Computed values

* Hg3BeS4 (space group I-42m, No. 121), (110) surface plane: r2SCAN surface energy γ 0.33 J m⁻²
* Th6Mn23 (space group Fm-3m), (311) surface: r2SCAN surface energy γ 1.70 J m⁻²
* Ti2Sn (space group P63/mmc, No. 194), (11-20) surface plane: r2SCAN surface energy γ 1.46 J m⁻²
* Y2Ir2Si (space group C2/c, No. 15), (110) surface plane: r2SCAN surface energy γ 1.51 J m⁻²
* AlB2-type BaGa2, (10-12) surface plane: r²SCAN+rVV10 surface energy γ 0.94 J m⁻²
* RaF2 (space group Fm-3m, No. 225), (211) surface plane: r²SCAN+rVV10 surface energy γ 0.60 J m⁻²
* Mn2Al13 (space group P-1), (01-1) surface: r2SCAN surface energy γ 1.13 J m⁻²
* MnFe2Sn3 (space group Cmmm, No. 65), (001) surface plane: r2SCAN surface energy γ 1.01 J m⁻²
* Cu3AsSe4 (space group Pmn21, No. 31), (110) surface plane: r2SCAN surface energy γ 0.22 J m⁻²
* MnS (space group P63/mmc), (20-21) surface: r2SCAN surface energy γ 0.72 J m⁻²
* TlCr3S5 (space group C2/m, No. 12), (100) surface plane: r2SCAN surface energy γ 0.54 J m⁻²
* BaGa2GeS6 (space group P1, No. 1), (010) surface plane: r2SCAN surface energy γ 0.41 J m⁻²